Q: What does PET-OMat-S (machine-learned potential) give for CsCl-type RhAl (+1% uniaxial strain parallel to [110])?
A: The volume is 13.6 Å³/atom.